{"formula": "orthorhombic magnesium tungsten nitride (Mg3WN4)", "sg": "Pmn21", "xc": "r²SCAN", "remark": "signs depend on the cell's orientation", "electrooptic constant r13 [pm/V]": -0.65, "electrooptic constant r51 [pm/V]": -0.63, "electrooptic constant r33 [pm/V]": -0.61, "electrooptic constant r42 [pm/V]": -0.48, "electrooptic constant r23 [pm/V]": -0.38}
{"formula": "monoclinic B3O6Sb", "sg": "C2", "xc": "r²SCAN", "remark": "signs depend on the cell's orientation", "electrooptic constant r61 [pm/V]": -3.94, "electrooptic constant r43 [pm/V]": -2.88, "electrooptic constant r63 [pm/V]": 2.87, "electrooptic constant r41 [pm/V]": 2.39, "electrooptic constant r12 [pm/V]": -1.79, "electrooptic constant r22 [pm/V]": -1.50}
{"formula": "monoclinic barium tin sulfide (BaSn3S4)", "sg": "Pm", "xc": "r2SCAN and r2SCAN+rVV10", "remark": "signs depend on the cell's orientation", "electrooptic constant r53 [pm/V]": -2.34, "electrooptic constant r21 [pm/V]": -1.33, "electrooptic constant r13 [pm/V]": -1.29, "electrooptic constant r51 [pm/V]": 0.95}
{"formula": "cubic Al6Cd4O12S", "sg": "I-43m", "xc": "r²SCAN", "remark": "signs depend on the cell's orientation", "electrooptic constant r41 [pm/V]": 1.87}